Simulation summary

According to transition-state theory on HSE06-D3(BJ)//r2SCAN+rVV10, the reaction O-H* + Ru(EtCp)2 → O-Ru(EtCp)* + EtCpH (Ru(EtCp)2 = bis(ethylcyclopentadienyl)ruthenium) at a full inhibitor layer of hexamethyldisilazane (bound by SiMe3(NHSiMe3) + H* → SiC3H9* + SiC3H11N; 2.8 per nm²) on a-SiO₂ (4.1 OH/nm²) (10 Pa gas pressure, 1.45 nm² cell) (remark: not checked against measurements; from a constrained structure, not a true saddle; one patch of a glass that a learned potential made; the final products' energy is unknown; the slab has a lower form; with estimated vibrations) has a log10 of the net rate per site in s⁻¹, ignoring competing reactions (150 °C) of -66.4, a log10 of the net rate per site in s⁻¹, ignoring competing reactions (250 °C) of -54.4 and a log10 of the net rate per site in s⁻¹, ignoring competing reactions (350 °C) of -46.1.

According to transition-state theory on HSE06-D3(BJ)//r2SCAN+rVV10, the reaction O-H* + HfCp(OMe)3 → O-Hf(C5H5)(OMe)2* + MeOH (HfCp(OMe)3 = (cyclopentadienyl)trimethoxohafnium) at a full inhibitor layer of bis(dimethylamino)dimethylsilane (bound by SiMe2(NMe2)2 + H* → SiC4H12N* + C2H7N; 1.7 per nm²), less one molecule per cell, on a-HfO₂ (6.7 OH/nm²) (10 Pa gas pressure, 1.19 nm² cell) (remark: not checked against measurements; one patch of a glass that a learned potential made; with estimated vibrations) has a log10 of the net rate per site in s⁻¹, ignoring competing reactions (150 °C) of 4.1, a log10 of the net rate per site in s⁻¹, ignoring competing reactions (250 °C) of 4.1 and a log10 of the net rate per site in s⁻¹, ignoring competing reactions (350 °C) of 4.0.

At the transition-state theory on optB88-vdW//r2SCAN+rVV10 level, the reaction HfCp(NMe2)3 → C11H22HfN3* + H* (by C-H scission; HfCp(NMe2)3 = (cyclopentadienyl)tris(dimethylamido)hafnium) at a full inhibitor layer of 1-hexyne (bound by BuCCH → C6H9* + ½ H2; 6.3 per nm²) on clean (0001) facet of Ru (10 Pa gas pressure, 1.57 nm² cell) (remark: not checked against measurements; from a constrained structure, not a true saddle; the final products' energy is unknown; with estimated vibrations) shows a log10 of the net rate per site in s⁻¹, ignoring competing reactions (150 °C) of -99.5, a log10 of the net rate per site in s⁻¹, ignoring competing reactions (250 °C) of -81.8 and a log10 of the net rate per site in s⁻¹, ignoring competing reactions (350 °C) of -69.8.

At the transition-state theory on HSE06-D3(BJ)//r2SCAN+rVV10 level, the reaction O-[C4H12NSi]* + MoO2Br2 → O-MoOBr2(O[C4H12NSi])* at a full inhibitor layer of bis(dimethylamino)dimethylsilane (bound by SiMe2(NMe2)2 + H* → SiC4H12N* + C2H7N; 1.8 per nm²) on amorphous Al2O3 with 7.2 OH per nm² (1.11 nm² cell, gas at 10 Pa) (remark: not checked against measurements; from a constrained structure, not a true saddle; one patch of a glass that a learned potential made; the product can fall back, so it assumes a further step that takes 1 s; the slab has a lower form; with estimated vibrations) shows a log10 of the net rate per site in s⁻¹, ignoring competing reactions (250 °C) of -12.8, a log10 of the net rate per site in s⁻¹, ignoring competing reactions (400 °C) of -9.5 and a log10 of the net rate per site in s⁻¹, ignoring competing reactions (550 °C) of -8.2.

At the transition-state theory on ωB97M-V//r2SCAN+rVV10 level, the reaction [C2H3O2]* + Hf(OiPr)4 → OiPr* + [C2H3O2]Hf(OiPr)3 (Hf(OiPr)4 = tetraisopropoxohafnium) at a full inhibitor layer of acetic acid (bound by AcOH + NH2* → C2H3O2* + NH3; 4.3 per nm²), less one molecule per cell, on amorphous Si3N4 with 4.3 NH2 and 4.3 NH per nm² (1.16 nm² cell, gas at 10 Pa) (remark: not checked against measurements; crowded by its periodic images; from a constrained structure, not a true saddle; its edge-sharing tetrahedra may be unusually reactive; one patch of a glass that a learned potential made; the slab has a lower form; with estimated vibrations) shows a log10 of the net rate per site in s⁻¹, ignoring competing reactions (150 °C) of -11.9, a log10 of the net rate per site in s⁻¹, ignoring competing reactions (250 °C) of -10.8 and a log10 of the net rate per site in s⁻¹, ignoring competing reactions (350 °C) of -10.1.